Compound & Space group & System & Method & Remark & E_form [eV/atom] & measured \\
\hline
orthorhombic ZrTiSi2 & Pmn2_1, #31 & - & PBE & - & -0.8 & - \\
CdI2-type iron dibromide & - & two-dimensional structure, 1 monolayer & RPBE & doubtful: it includes the strain energy of another functional's geometry & -0.5 & - \\
trigonal VTeSe & P3m1, #156 & two-dimensional structure, 1 monolayer & LDA & doubtful: it includes the strain energy of another functional's geometry & -0.4 & - \\
monoclinic RuCoSi2 & P2_1, #4 & - & MACE-MPA-0 (machine-learned potential) & - & -0.6 & - \\
cubic Ca3ZnF8 & Pm-3m, #221 & - & r2SCAN & - & -3.8 & - \\
Ti3Cr2N5 & R-3m & - & MACE-MPA-0 (machine-learned potential) & not the ground state & -1.2 & - \\
Ba3SrMn4O12 & P-3m1 & - & PBE & not the ground state & -2.3 & - \\
zinc-blende GaP & F-43m & - & SevenNet-0 (machine-learned potential) & - & -0.4 & formation enthalpy -24.4 kcal/mol (sphalerite, 298 K, dissociation pressure) \\
monoclinic InGaAlN3 & Cm, #8 & - & PET-OMat-S (machine-learned potential) & - & -0.6 & - \\
tetragonal TiNb2CN2 & I4mm, #107 & - & PBE & - & -1.1 & - \\
Bi2TeSSe & - & two-dimensional structure & r²SCAN+D3(BJ) & doubtful: it includes the strain energy of another functional's geometry & -0.3 & - \\
orthorhombic Hf3Nb2C2N3 & Imm2, #44 & - & PET-OMat-S (machine-learned potential) & - & -1.2 & - \\
monoclinic GeSiO4 & P2_1/c, #14 & - & LDA & doubtful: it includes the strain energy of another functional's geometry & -2.6 & - \\
monoclinic LiBi7SbInTe14 & Pm, #6 & - & LDA & - & -0.3 & - \\
monoclinic Sn4Se5S3 & Cm, #8 & - & PW91 & doubtful: it includes the strain energy of another functional's geometry & -0.4 & - \\
hexagonal Cs3CuO & P6_3/mmc, #194 & - & PBEsol & - & -0.4 & - \\
orthorhombic BaSrTiSnO6 & Pmmm, #47 & - & r2SCAN & - & -3.0 & - \\
trigonal platinum ditelluride & P-3m1, #164 & - & SevenNet-l3i5 (machine-learned potential) & - & -0.4 & formation enthalpy -14 kcal/mol (298 K) \\
orthorhombic In2Al2As3Sb & Amm2, #38 & - & PET-OMAD-S (machine-learned potential) & - & -0.2 & - \\
monoclinic Zr2TiSe6 & C2/m, #12 & - & r²SCAN+D3(BJ) & - & -1.5 & - \\
rhombohedral yttrium monoaluminate & R-3c, #167 & - & PBEsol & - & -3.4 & YAlO3 (perovskite, Pnma): formation enthalpy -1813.4 kJ/mol, or -3.7589 eV/atom (298 K) \\
rhombohedral Ni2Cu5 & R-3m, #166 & - & PET-OMat-S (machine-learned potential) & - & 0.0 & - \\
PtCuAl4 & P4/mmm & - & PBE & - & -0.5 & - \\
InAlO3 & R3c & - & PBE & - & -2.2 & - \\
trigonal Pt6Se5STe6 & P31m, #157 & - & rev-vdW-DF2 & doubtful: it includes the strain energy of another functional's geometry & -0.3 & - \\
cubic Li2AgSn & Fm-3m, #225 & - & PBE & - & -0.3 & - \\
CuSn3O4 & Pmm2 & sheet, 1 layer & PBE+D3(BJ) & - & -1.0 & - \\
cubic Zn3Sb2P4 & P-43m, #215 & - & PBE & - & 0.2 & - \\
AlGaNP & Pmn21 & - & SCAN & doubtful: it includes the strain energy of another functional's geometry & -0.5 & - \\
Bi2Sb2SeTe5 & R3m & - & PET-OMAD-S+D3(BJ) (machine-learned potential) & - & -0.2 & - \\
cubic Ti2ReRu & Fm-3m, #225 & - & PET-OMat-S (machine-learned potential) & - & -0.6 & - \\
tetragonal silicon(IV) oxide & I-4, #82 & - & PBE & - & -2.7 & SiO2 (quartz α): formation enthalpy -910.9 kJ/mol \\